An O atom (neighbours Ga at 1.81 Å (which has 4 O), Zn at 1.87 Å (3 O), Zn at 1.98 Å (4 O)) in InGaZnO₄ (amorphous, low density, 5.24 g/cm³) (undefected host, quenched structure no. 6) was studied in HSE06 ΔSCF on r2SCAN geometries (remark: not checked against measurements; a learned potential made the glass), where its oxygen 1s core-level binding energy minus its mean value in the film without defects equals 0.24 eV.